DFT results

| formula | symmetry | system | method | remark | result |
|---|---|---|---|---|---|
| TiAlTa2C4 | P2/m | - | r²SCAN-L | - | mean density of states in a window of roughly ±0.4 eV centred on E$_F$ 0.222 states/eV per atom |
| VNiSi | #62 | (100) face, thickness t = 14.8 Å | rev-vdW-DF2 | doubtful: it includes the strain energy of another functional's geometry | surface energy per unit area 3.18 J m⁻² |
| Ir$_2$Sn$_3$ | #15 | - | GGA-PBEsol | - | frequency of the lowest Γ-point optical mode (negative values denote imaginary frequencies) 60.73 1/cm |
| Ag$_2$GeS$_3$ | #36 | selenium substituting for sulfur (SeS) (next to 1 Ge), 1/24 substitution | PET-OMAD-S (machine-learned potential) | - | substitution energy 0.21 eV |
| MoAl$_4$ | #8 | - | HSE | - | mean density of states in a window of roughly ±0.4 eV centred on E$_F$ 0.261 states/eV per atom |
| V$_3$Ag$_2$ | #139 | - | HISS | - | mean density of states in a window of roughly ±0.4 eV centred on E$_F$ 0.525 states/eV per atom |
| Lu2S2Te | Immm | Cl substituting for S, 1 in 10 | r²SCAN | - | a 4.063 Å; lattice constant b 5.289 Å; c 12.95 Å; average nearest-neighbor distance at the 4-coordinate dopant site 2.809 Å; relative variation of the volume per atom -1.155 % |
| HfNbCN | P3m1 | (11-20) surface, 4.7 Å film | r²SCAN | - | WF 3.88 eV |
| PbBrI | #62 | (001) face, thickness t = 10.6 Å | r²SCAN | - | valence band maximum below the vacuum level 6.74 eV |
| LiSrBi | #62 | - | PET-OMat-S (machine-learned potential) | - | E$_{form}$ -0.82 eV per atom |
| Li2MgMnF6 | R3 | Cd substituting for Li (site 1 of 2), 1 in 8 | r²SCAN+rVV10 | - | substitution energy 5.13 eV |
| SrAg$_2$SbAs | #129 | - | PET-MAD-S 1.6 (machine-learned potential) | - | elastic stiffness constant C$_{11}$ 78.60 GPa; elastic stiffness constant C$_{12}$ 48.54 GPa; elastic stiffness constant C$_{13}$ 55.70 GPa; elastic stiffness constant C$_{33}$ 82.58 GPa; elastic stiffness constant C$_{44}$ -7.21 GPa |